First-principles data

The reaction [C4H7O]* + Hf(NEtMe)4 → NEtMe* + [C4H7O]Hf(NEtMe)3* (Hf(NEtMe)4 = tetrakis(ethylmethylamido)hafnium) at a full inhibitor layer of butanal (bound by butanal → C4H7O* + ½ H2; 4.0 per nm²), less one molecule per cell, on W(110) (clean surface) (simulation cell cross-section 1.48 nm²) was studied in optB88-vdW//r2SCAN+rVV10 (remark: not checked against measurements), where its reaction energy (from the separated reactants to the adsorbed products) equals -0.19 eV.

Within RPBE//rev-vdW-DF2, dissociation of adsorbed CH3NH2 into adsorbed CH2NH2 and an adsorbed H atom on Si-terminated IrSi(011) (axes b < a < c) (remark: not checked against measurements) is found to have a reaction energy (each species adsorbed separately) of 0.63 eV.

The etch step (*N)2(*NH)Zr(NH2) + HF(g) → (*N)2(*NH)ZrF + NH3(g) (HF replacing NH2; Zr in place of the reacting Si atom; the site also has a dative bond to *NH) on NH2/NH-terminated β-Si3N4(0001) (6.0 NH2/nm², 6.0 NH/nm²) (supercell cross-section 1.50 nm²) was studied in HSE06-D3(BJ)//r2SCAN+rVV10 (remark: not checked against measurements), where its reaction energy (from the separated reactants to the separated products) equals -1.34 eV, its reaction energy (from the separated reactants to the adsorbed products, before desorption) equals -1.81 eV and its desorption energy of the gaseous product equals 0.46 eV.

Within optB88-vdW//rev-vdW-DF2, the reaction Ti(CH3NCH2)* → Ti* + CH3NCH2* on N/Ti-terminated TiN(100) (remark: this method puts whole depositions too far uphill) is found to have a reaction energy (each species adsorbed separately) of 1.57 eV.

Within r2SCAN on r2SCAN+rVV10 geometries, the reaction Si-N + HF → Si-F + H-N of one molecule with one Si-N bond in hydrogenated amorphous silicon carbonitride (a-SiCN:H, 39 at.% H, Si36N22C28H54 cell) (lowest-lying among such bonds considered) (remark: the same calculation in r2SCAN+rVV10 missed its lab check on reaction energies; the glass is a bond-switching model) is found to have a reaction energy (from the free gas and the empty glass, negative if favourable) of -2.14 eV.

Within optB88-vdW//r2SCAN+rVV10, the reaction MoOF4 → MoOF3* + F* at a full inhibitor layer of (dimethylamino)trimethylsilane (bound by SiMe3(NMe2) + H* → SiC3H9* + C2H7N; 2.8 per nm²) on non-crystalline SiO2 with 4.1 surface OH groups per square nanometer (simulation cell cross-section 1.45 nm²) (remark: not checked against measurements; a product has no bond to the surface, and might desorb; one patch of a glass that a learned potential made; the slab has a lower form) is found to have a reaction energy (from the separated reactants to the adsorbed products) of -0.64 eV.

Within r2SCAN+rVV10//rev-vdW-DF2, *SiOH → *OH + *Si over Ru(0001) (remark: not checked against measurements) is found to have a reaction energy (each species adsorbed separately) of 0.79 eV.

Within r2SCAN+rVV10, the etch step (*Si)2(*SiF)Si• + CF3I(g) → (*Si)2(*SiF)SiI + CF3(g) (the dangling bond taking I from CF3I) on Si(100)-(2×1), with one F on each dimer atom (1.18 nm² cell) (remark: not checked against measurements) is found to have a reaction energy (from the separated reactants to the separated products) of -0.61 eV, a reaction energy (from the separated reactants to the adsorbed products, before desorption) of -0.75 eV and a desorption energy of the gaseous product of 0.14 eV.

Within rev-vdW-DF2 on r2SCAN+rVV10 geometries, the reaction B-C + HF → B-F + H-C of one molecule with one B-C bond in a-SiBCN containing 8 at.% H (Si28B24N54C8H10 cell) (at one 1.61 Å bond taken as typical, where the attacked boron bonds to 2 N and 1 C and the departing carbon to 1 B and 3 Si, making angles of 102°, 110° and 132° with the bond) (remark: the same calculation in r2SCAN+rVV10 missed its lab check on reaction energies; the glass is a bond-switching model; this glass's gap and easiest reactions may be those of defects) is found to have a reaction energy (from the free gas and the empty glass, negative if favourable) of -0.93 eV.

the reaction cyclo[C(CH2CH3)CH2CHCHCHCH]* → PhEt* + H* on Mo(321) (PhEt: ethylbenzene) was studied in rev-vdW-DF2 (remark: not checked against measurements), where its reaction energy (each species adsorbed separately) equals -0.77 eV.

Within rev-vdW-DF2, the reaction Ti(CH3CH(CH3)O)(CH3C(CH3)O)* → Ti(CH3CH(CH3)O)* + CH3C(CH3)O* on Al-terminated γ-TiAl(110) (remark: this method puts whole depositions too far uphill) is found to have a reaction energy (each species adsorbed separately) of 0.66 eV.

Within RPBE//rev-vdW-DF2, SiH2CH3* → CH3* + SiH2* on Si-terminated NbSi2(10-12) (remark: not checked against measurements) is found to have a reaction energy (each species adsorbed separately) of -0.05 eV.

chlorine abstraction from adsorbed Al(Me-amd)Cl by the aluminum/iridium-terminated (110) face of IrAl to leave Al(Me-amd) and Cl on the surface (Me-amd: N,N'-dimethylacetamidinate) was studied in rev-vdW-DF2 (remark: this method puts whole depositions too far uphill), where its reaction energy (each species adsorbed separately) equals 0.29 eV.

The reaction Si-C + H2O → Si-OH + H-C of one molecule with one Si-C bond in amorphous SiC:H dielectric whose H atomic fraction is 42% (represented by Si40C44H60) (mean from a sample of 3 typical bonds) was studied in r2SCAN+rVV10 (remark: this method missed its lab check on reaction energies; the glass is a bond-switching model), where its reaction energy (from the free gas and the empty glass, negative if favourable) equals 0.60 eV.

the reaction IrO(hfac)* → Ir(hfac)* + O* on Ir(111) (hfac: hexafluoroacetylacetonate) was studied in RPBE//rev-vdW-DF2 (remark: this method puts whole depositions too far uphill), where its reaction energy (each species adsorbed separately) equals -1.52 eV.

Within PBE0-D3(BJ) on r2SCAN+rVV10 geometries, the reaction Al-O + H2O → Al-OH + H-O of one molecule with one Al-O bond in Al2SiO5 in non-crystalline form (one bond chosen as representative, 1.81 Å long, coordination 4 O at the attacked Al and 3 Al at the leaving O, angles to the bond at that O 110° and 115°) (remark: the same calculation in r2SCAN+rVV10 missed its lab check on reaction energies; a learned potential made the glass; other bonds change too; the search is unsure in glasses with a metal; the attacked bond doesn't fully break) is found to have a reaction energy (from the free gas and the empty glass, negative if favourable) of 0.09 eV.

The reaction aniline → C6H7N(H)* (in which the surface's O-H bond parts, with what it took from the surface in brackets) on amorphous WO3 with 4.1 OH per nm² (a model of tungsten's native oxide) (1.46 nm² cell) was studied in HSE06-D3(BJ)//r2SCAN+rVV10 (remark: not checked against measurements; one patch of a glass that a learned potential made), where its reaction energy (from the separated reactants to the adsorbed products) equals -1.32 eV.

Within r2SCAN+rVV10, the reaction [C8H17S]* + MoCl5 → Cl* + [C8H17S]MoCl4 at a full inhibitor layer of 1-octanethiol (bound by OctSH + OH* → C8H17S* + H2O; 4.5 per nm²) on non-crystalline Al2O3 with 7.2 surface OH groups per square nanometer (simulation cell cross-section 1.11 nm²) (remark: not checked against measurements; one patch of a glass that a learned potential made; the separated products may be too high; the slab has a lower form) is found to have a reaction energy (from the separated reactants to the separated products) of -0.22 eV.

Within optB88-vdW//rev-vdW-DF2, the reaction Co(tmeda)Cl* + Al(CH3)3Cl* → Co(tmeda)(CH3)Cl* + Al(CH3)2Cl* on Al/Co-terminated CoAl(110) (tmeda: tetramethylethylenediamine) (remark: this method puts whole depositions too far uphill) is found to have a reaction energy (each species adsorbed separately) of -0.06 eV.

Rh(CO)4* dissociation to Rh(CO)3* + CO* on CO-precovered Rh(111) (4.0 CO nm⁻²) (cell cross-section 1.01 nm^2) was studied in r2SCAN+rVV10//rev-vdW-DF2 (remark: this method puts whole depositions too far uphill; a ligand is bound by another atom than usual; the slab's lower magnetic state isn't used), where its reaction energy (each species adsorbed separately) equals -0.56 eV.

Within rev-vdW-DF2, the reaction chain-C6* → 2 CCC* on Ru/Si-terminated CsCl-type RuSi(110) (chain-C6: a chain of bare carbon atoms) (remark: not checked against measurements) is found to have a reaction energy (each species adsorbed separately) of 0.71 eV.

Within rev-vdW-DF2, the reaction Hf(N(CH3)2)(NH)* → Hf(N(CH3)2)* + NH* on Hf/N-terminated HfN(100) (remark: this method puts whole depositions too far uphill; the program warned about an electronic state) is found to have a reaction energy (each species adsorbed separately) of 2.32 eV.

the elementary step MoONCl* + H* → MoON* + HCl* on β-Mo2N(001) with mixed Mo/N termination was studied in optB88-vdW//rev-vdW-DF2 (remark: this method puts whole depositions too far uphill), where its reaction energy (each species adsorbed separately) equals 2.30 eV.

Within rev-vdW-DF2, the surface step Al(CH3)2* + TaF5* → Al(CH3)2F* + TaF4* on the aluminum-terminated (110) face of Al3Ta (remark: this method puts whole depositions too far uphill) is found to have a reaction energy (each species adsorbed separately) of -0.76 eV.

loss of one Br atom from adsorbed Al(CH3)BrCl to the surface, forming Al(CH3)Cl* and Br*, on Al-terminated Al3Ti(110) was studied in r2SCAN+rVV10//rev-vdW-DF2 (remark: this method puts whole depositions too far uphill), where its reaction energy (each species adsorbed separately) equals 0.15 eV.

Within rev-vdW-DF2//r2SCAN+rVV10, the reaction [C2H3O2]* + Ru(tmm)(CO)3 → [C2H3O2]Ru(tmm)(CO)2* + CO (Ru(tmm)(CO)3 = tricarbonyl(trimethylenemethane)ruthenium) at a full inhibitor layer of acetic acid (bound by AcOH + OH* → C2H3O2* + H2O; 5.6 per nm²) on Cu2O(100) with 5.6 bridging OH per nm² (a model of copper's native oxide) (1.43 nm² cell) (remark: not checked against measurements) is found to have a reaction energy (from the separated reactants to the adsorbed products) of 0.98 eV.

Within r2SCAN+rVV10//rev-vdW-DF2, cyclo[CH(SiI3)CHCHCHCH]* → cyclo[CH(SiI2)CHCHCHCH]* + I* on δ-Ni2Si(100) with Ni termination, lattice axes ordered b < a < c (remark: not checked against measurements) is found to have a reaction energy (each species adsorbed separately) of -2.62 eV.

Within optB88-vdW//rev-vdW-DF2, the reaction AlH2(dmap)* → AlH2* + dmap* on Al-terminated θ-CuAl2(001) (dmap: 1-dimethylamino-2-propoxide) (remark: this method puts whole depositions too far uphill) is found to have a reaction energy (each species adsorbed separately) of 0.30 eV.

Within RPBE//r2SCAN+rVV10, the reaction CH3* + H* → CH4(g) (recombinative desorption) at two neighbouring top atoms (Ge-CH3 and Ge-H) on otherwise H-covered Si(111) (1.15 nm² cell) (remark: not checked against measurements; a state with two lone dangling bonds may have a lower, spin-polarized form) is found to have a reaction energy (to the separated products) of 0.97 eV, a reaction energy (to the adsorbed products, before desorption) of 0.93 eV and a desorption energy of the gaseous product of 0.04 eV.

the reaction Al(C2H5)2(Cp)* → Al(C2H5)(Cp)* + C2H5* on Al/Sc-terminated Al3Sc(111) was studied in r2SCAN+rVV10//rev-vdW-DF2 (remark: this method puts whole depositions too far uphill), where its reaction energy (each species adsorbed separately) equals -0.06 eV.

Within r2SCAN on r2SCAN+rVV10 geometries, the reaction Zn-O + H2O → Zn-OH + H-O of one molecule with one Zn-O bond in amorphous InGaZnO4 (at one 2.06 Å bond picked as typical, with the attacked Zn bonded to 5 O, and the leaving O to 1 Ga, 1 Zn and 2 In at angles of 95°, 104° and 125° to the bond) (remark: the same calculation in r2SCAN+rVV10 missed its lab check on reaction energies; a learned potential made the glass; other bonds change too; the search is unsure in glasses with a metal; the molecule falls apart with no barrier; includes a lasting rearrangement of the glass) is found to have a reaction energy (from the free gas and the empty glass, negative if favourable) of 1.24 eV.

The reaction [C2H5S]* + HfCl4 → Cl* + [C2H5S]HfCl3 at a full inhibitor layer of ethanethiol (bound by EtSH + OH* → C2H5S* + H2O; 3.3 per nm²) on amorphous HfO2 with 6.7 OH per nm² (1.19 nm² cell) was studied in optB88-vdW//r2SCAN+rVV10 (remark: not checked against measurements; in the adsorbed product the ligand only bridges to the surface; one patch of a glass that a learned potential made), where its reaction energy (from the separated reactants to the adsorbed products) equals -1.16 eV.